- PdAu2Zn2 (R-3m), (0001) in-plane biaxial strain of -0.5%: GGA-PBEsol lowest optical phonon at the zone centre (negative if imaginary) 98.36 cm⁻¹